Simulation summary

1. AuO2Sc (P6_3/mmc, No. 194): r²SCAN+rVV10 formation energy from the elements -2.47 eV/atom